First-principles data

e + CoOBr2 → O + CoBr2+ + 2e (dissociative ionization, gas phase) by PBE0-D3(BJ)//ωB97X-D3(BJ) (remark: not checked against measurements; a ground state's spin is unsure) => reaction threshold energy from thermochemistry at 0 K 11.72 eV
gas-phase ion-pair formation e⁻ + CF3CF=CH2 → CF3⁻ + CH2=CF⁺ + e⁻, parent molecule: 2,3,3,3-tetrafluoropropene by ωB97M-V//ωB97X-D3(BJ) (remark: not checked against measurements) => reaction threshold energy from thermochemistry at 0 K 11.46 eV
dissociative attachment process e + CHFBrI → Br⁻ + CHFI in the gas phase by B2GP-PLYP-D3(BJ)//ωB97X-D3(BJ) (remark: not checked against measurements) => reaction threshold energy from thermochemistry at 0 K -0.55 eV
gas-phase dissociative ionization e⁻ + WO(NMe2)2 → WO(NMe2) + NMe2⁺ + 2 e⁻ by ωB97M-V//ωB97X-D3(BJ) (remark: not checked against measurements; a ground state's spin is unsure; the ion is taken intact, though it has a lower isomer) => reaction threshold energy from thermochemistry at 0 K 13.02 eV